Compound  Space group  Case  Functional  Result
NiFe₄  C2/m  -  DFT-PBEsol  energy of formation 0.0 eV/atom
Cu  Fm-3m  neutral H interstitial, 27-atom cell, from the pure elements  DFT-PBEsol  defect formation energy 0.3 eV
PdTiSi₂  Pmc2₁  (010) facet, 14.3 Å film  DFT-PBEsol  surface energy 1.6 J/m2
VWSe₃S  -  freestanding sheet  PET-OMat-S (machine-learned potential)  energy of mixing from WVS4 and WVSe4 as such sheets 0.822 meV/atom
ordered In₀.₅Ga₀.₅As  P3m1  (112̄0) facet, 6.3 Å film  DFT-PBE  surface energy 0.4 J/m2
CrSnO4  Cmmm  (100) surface, 13.0 Å film  DFT-PBEsol  surface energy 1.1 J/m2
C54 TiGe₂  -  (010) facet, 10.7 Å film  DFT-PBE  work function 4.5 eV
1T-MnLi₂O₂  -  (0001) facet, 15.7 Å film  PW91  net moment 1.0 μB/atom